* tetragonal PdCo₄Fe₅(110) surface [P4/m, tetragonal], 9.0 Å film: DFT-PBEsol net magnetic moment μ 2.17 μB/atom